Simulation summary

formula; case; method; remark; result
vapor-phase oxidative addition (OA) step Rh(CH₂CHCH₂)(CO)₂ + N₂H₄ → Rh(CH₂CHCH₂)(NH₂)₂(CO)₂; -; PBE0-D3(BJ)//ωB97X-D3(BJ); "the same calculation in ωB97M-V missed its lab check on transition metals' reaction enthalpies; a species has a lower, rearranged form"; ΔH_rxn at 298 K 46.3 kJ mol⁻¹
gas-phase reaction TiH₃I + H₂ → TiH₄ + HI; -; r2SCAN-D4//ωB97X-D3(BJ); the same calculation in ωB97M-V missed its lab check on transition metals' reaction enthalpies; ΔH_rxn at 298 K 198.2 kJ mol⁻¹
the gas-phase ligand exchange Rh(CH2CHCH2)(CO)2 + Ga(CH3)3 → Rh(CH3)(CO)2 + Ga(CH2CHCH2)(CH3)2; -; PBE0-D3(BJ)//ωB97X-D3(BJ); not checked against measurements; ΔH_rxn at 298 K 160.1 kJ mol⁻¹
homogeneous gas reaction in which MoO₂Br₂ and Ga(CH₃)₃ swap ligands to yield MoO₂(CH₃)Br and Ga(CH₃)₂Br; -; CCSD(T)//ωB97X-D3(BJ); not checked against measurements; ΔH_rxn at 298 K -27.6 kJ mol⁻¹
CuI + Si₂Cl₆ → Cu(SiCl₃) + SiCl₃I (silylation, gas phase); -; PBE0-D3(BJ)//ωB97X-D3(BJ); not checked against measurements; ΔH_rxn at 298 K 24.3 kJ mol⁻¹
gas-phase protolysis Ir(CH2CHCHCH2)Cp + CH3OH → Ir(CH2CHCHCH2)(CH3O) + CpH; -; CCSD(T)//ωB97X-D3(BJ); the same calculation in ωB97M-V missed its lab check on transition metals' reaction enthalpies; ΔH_rxn at 298 K 181.2 kJ mol⁻¹
the gas-phase protolysis ZrF4 + H2O2 → Zr(OOH)F3 + HF; -; CCSD(T)//ωB97X-D3(BJ); the same calculation in ωB97M-V missed its lab check on transition metals' reaction enthalpies; ΔH_rxn at 298 K 18.6 kJ mol⁻¹
the gas-phase protolysis Rh(MeCp)(chd) + CH3CH2OH → Rh(CH3CH2O)(chd) + MeCpH; MeCpH: 1-methylcyclopentadiene, chd: 1,3-cyclohexadiene; PW6B95-D3(BJ)//ωB97X-D3(BJ); the same calculation in ωB97M-V missed its lab check on transition metals' reaction enthalpies; ΔH_rxn at 298 K 170.1 kJ mol⁻¹
homogeneous gas reaction in which Ta(CH₃O)₅ and Si₂H₆ swap ligands to yield TaH(CH₃O)₄ and CH₃OSiH₂SiH₃; -; PW6B95-D3(BJ)//ωB97X-D3(BJ); not checked against measurements; ΔH_rxn at 298 K 50.0 kJ mol⁻¹
gas-phase reaction TiH₃Cl + H₂ → TiH₄ + HCl; -; PW6B95-D3(BJ)//ωB97X-D3(BJ); the same calculation in ωB97M-V missed its lab check on transition metals' reaction enthalpies; ΔH_rxn at 298 K 206.1 kJ mol⁻¹
gas-phase protolysis Co(EtCp)2 + HCOOH → Co(EtCp)(HCOO) + EtCpH; EtCpH: 1-ethylcyclopentadiene; ωB97M-V//ωB97X-D3(BJ); "this method missed its lab check on transition metals' reaction enthalpies; a ground state's spin is unsure"; "ΔH_rxn at 298 K 15.2 kJ mol⁻¹; Gibbs free energy of reaction at 100 °C and 1 bar -2.8 kJ mol⁻¹; Gibbs free energy of reaction at 200 °C and 1 bar -6.7 kJ mol⁻¹; Gibbs free energy of reaction at 300 °C and 1 bar -10.4 kJ mol⁻¹; Gibbs free energy of reaction at 400 °C and 1 bar -13.9 kJ mol⁻¹"
homogeneous gas reaction in which TiHF₃ and AlH₃ swap ligands to yield TiH₂F₂ and AlH₂F; -; PBE0-D3(BJ)//ωB97X-D3(BJ); not checked against measurements; ΔH_rxn at 298 K 34.3 kJ mol⁻¹
bimolecular gas-phase insertion step SiHCl + Sn(CH₃)₄ → Sn(SiHClCH₃)(CH₃)₃; -; CCSD(T)//ωB97X-D3(BJ); -; ΔH_rxn at 298 K -225.8 kJ mol⁻¹
gas-phase protolysis Cu(dmap)2 + HI → Cu(dmap)I + Hdmap; Hdmap: 1-dimethylamino-2-propanol, dmap: 1-dimethylamino-2-propoxide; r2SCAN-D4//ωB97X-D3(BJ); the same calculation in ωB97M-V missed its lab check on transition metals' reaction enthalpies; ΔH_rxn at 298 K -28.7 kJ mol⁻¹
the gas-phase protolysis ZrCl2F2 + HF → ZrClF3 + HCl; -; PBE0-D3(BJ)//ωB97X-D3(BJ); the same calculation in ωB97M-V missed its lab check on transition metals' reaction enthalpies; ΔH_rxn at 298 K -19.1 kJ mol⁻¹
the gas-phase protolysis Si(OCH3)4 + HCOOH → Si(OCH3)3(OCHO) + CH3OH; -; ωB97M-V//ωB97X-D3(BJ); -; "ΔH_rxn at 298 K 14.8 kJ mol⁻¹; Gibbs free energy of reaction at 100 °C and 1 bar 12.7 kJ mol⁻¹; Gibbs free energy of reaction at 200 °C and 1 bar 11.7 kJ mol⁻¹; Gibbs free energy of reaction at 300 °C and 1 bar 10.6 kJ mol⁻¹; Gibbs free energy of reaction at 400 °C and 1 bar 9.4 kJ mol⁻¹"
gas-phase oxidative addition NbHCp2 + NH3 → NbH2(NH2)Cp2; -; PBE0-D3(BJ)//ωB97X-D3(BJ); the same calculation in ωB97M-V missed its lab check on transition metals' reaction enthalpies; ΔH_rxn at 298 K -32.8 kJ mol⁻¹
gas-phase oxidative addition Ru(CH3)Cp(CO) + HBr → RuH(CH3)CpBr(CO); -; r2SCAN-D4//ωB97X-D3(BJ); "the same calculation in ωB97M-V missed its lab check on transition metals' reaction enthalpies; a species has a lower, rearranged form"; ΔH_rxn at 298 K -133.0 kJ mol⁻¹
gas-phase protolytic release of EtCpH from (EtCp)Rh(CO)2 by HBr, leaving RhBr(CO)₂; EtCpH: 1-ethylcyclopentadiene; r2SCAN-D4//ωB97X-D3(BJ); the same calculation in ωB97M-V missed its lab check on transition metals' reaction enthalpies; ΔH_rxn at 298 K 83.3 kJ mol⁻¹
homogeneous gas reaction in which RhCl(CO)₂ and GeH₄ swap ligands to yield RhH(CO)₂ and GeH₃Cl; -; r2SCAN-D4//ωB97X-D3(BJ); not checked against measurements; ΔH_rxn at 298 K 30.9 kJ mol⁻¹
SiH₃N(CH₃)₂ + Si₂Cl₆ → CH₃N(CH₃)SiH₂SiCl₃ + SiHCl₃ (silylation, gas phase); -; ωB97M-V//ωB97X-D3(BJ); not checked against measurements; "ΔH_rxn at 298 K -11.9 kJ mol⁻¹; Gibbs free energy of reaction at 100 °C and 1 bar -14.4 kJ mol⁻¹; Gibbs free energy of reaction at 200 °C and 1 bar -15.1 kJ mol⁻¹; Gibbs free energy of reaction at 300 °C and 1 bar -15.9 kJ mol⁻¹; Gibbs free energy of reaction at 400 °C and 1 bar -16.7 kJ mol⁻¹"
homogeneous gas reaction in which RuCl₄ and Zn(C₂H₅)₂ swap ligands to yield Ru(C₂H₅)Cl₃ and Zn(C₂H₅)Cl; -; CCSD(T)//ωB97X-D3(BJ); "not checked against measurements; a ground state's spin is unsure"; ΔH_rxn at 298 K -151.6 kJ mol⁻¹
gas-phase abstraction Mo((CH3)3CN)2Cl2 + SiCl3 → Mo((CH3)3CN)2Cl + SiCl4; -; PW6B95-D3(BJ)//ωB97X-D3(BJ); the same calculation in ωB97M-V missed its lab check on transition metals' reaction enthalpies; ΔH_rxn at 298 K -40.0 kJ mol⁻¹
the gas-phase protolysis MoO2Cl2 + CH3SH → MoO2(CH3S)Cl + HCl; -; CCSD(T)//ωB97X-D3(BJ); the same calculation in ωB97M-V missed its lab check on transition metals' reaction enthalpies; ΔH_rxn at 298 K 17.0 kJ mol⁻¹
vapor-phase protonolysis (η⁵-C5H5)Ta(CO)4 + HCOOH → Ta(HCOO)(CO)₄ + CpH; -; ωB97M-V//ωB97X-D3(BJ); this method missed its lab check on transition metals' reaction enthalpies; "ΔH_rxn at 298 K 84.0 kJ mol⁻¹; Gibbs free energy of reaction at 100 °C and 1 bar 83.1 kJ mol⁻¹; Gibbs free energy of reaction at 200 °C and 1 bar 82.7 kJ mol⁻¹; Gibbs free energy of reaction at 300 °C and 1 bar 82.3 kJ mol⁻¹; Gibbs free energy of reaction at 400 °C and 1 bar 81.9 kJ mol⁻¹"
vapor-phase oxidative addition (OA) step RhH(CO)₃ + HF → RhH₂F(CO)₃; -; r2SCAN-D4//ωB97X-D3(BJ); the same calculation in ωB97M-V missed its lab check on transition metals' reaction enthalpies; ΔH_rxn at 298 K 34.4 kJ mol⁻¹
the gas-phase oxidative addition Rh(C2H4)2(acac) + CH4 → RhH(C2H4)2(acac)(CH3); acac: acetylacetonate; PBE0-D3(BJ)//ωB97X-D3(BJ); "the same calculation in ωB97M-V missed its lab check on transition metals' reaction enthalpies; a species has a lower, rearranged form"; ΔH_rxn at 298 K 115.7 kJ mol⁻¹
gas-phase Ir(hfac)(CO)₂ + SiH₂Cl₂ oxidative addition yielding IrH(SiHCl₂)(hfac)(CO)₂; hfac: hexafluoroacetylacetonate; r2SCAN-D4//ωB97X-D3(BJ); the same calculation in ωB97M-V missed its lab check on transition metals' reaction enthalpies; ΔH_rxn at 298 K -53.4 kJ mol⁻¹
the gas-phase protolysis ZrCl4 + (CH3)2NNH2 → Zr(CH3N(CH3)NH)Cl3 + HCl; -; CCSD(T)//ωB97X-D3(BJ); the same calculation in ωB97M-V missed its lab check on transition metals' reaction enthalpies; ΔH_rxn at 298 K -3.5 kJ mol⁻¹
gas-phase reaction Ta(CH₃O)₄(OH) + H₂O → Ta(CH₃O)₃(OH)₂ + CH₃OH; -; PW6B95-D3(BJ)//ωB97X-D3(BJ); the same calculation in ωB97M-V missed its lab check on transition metals' reaction enthalpies; ΔH_rxn at 298 K 12.1 kJ mol⁻¹
gas-phase oxidative addition Ru(PhEt) + CH4 → RuH(PhEt)(CH3); PhEt: ethylbenzene; r2SCAN-D4//ωB97X-D3(BJ) (ωB97X-V for some structures); the same calculation in ωB97M-V missed its lab check on transition metals' reaction enthalpies; ΔH_rxn at 298 K -102.9 kJ mol⁻¹
gas-phase reaction MoI₄ + HCl → MoClI₃ + HI; -; r2SCAN-D4//ωB97X-D3(BJ); the same calculation in ωB97M-V missed its lab check on transition metals' reaction enthalpies; ΔH_rxn at 298 K 6.0 kJ mol⁻¹